Computed values

HfO2 (Pca21), N on O's site, on the O site with 3 Hf neighbours at a mean 2.10 Å, net spin 1 μB at charge 0 and 0 μB at charge -1, in a metastable form at charge -1 by DD-r2SCAN → configuration coordinate displacement ΔQ for the 0/-1 transition 3.02 amu^½ Å, largest shift in atomic position between the relaxed 0 and -1 charge states 0.13 Å
4H-SiC (P63mc), vacancy of C next to interstitial H, on the hexagonal site of C, net spin 1 μB at charge +2 and 0 μB at charge +1, in a metastable form at charge +1 by DD-r2SCAN (remark: one charge is never the lowest (negative U)) → configuration coordinate displacement ΔQ for the +2/+1 transition 1.76 amu^½ Å, largest shift in atomic position between the relaxed +2 and +1 charge states 0.18 Å